Task: estimate the PET-OMat-S (machine-learned potential) result for a neutral N vacancy in Ta2WN3 [P3, #143] (36-atom supercell, referenced to the pure elements).
Answer: formation enthalpy 1.78 eV

Q: What does DFT-PBEsol give for ordered Ba0.5Sr0.5RuO3(100) [I-42m, #121] (thickness t = 11.1 Å) (remark: doubtful)?
A: The E_vac − EF is 4.46 eV.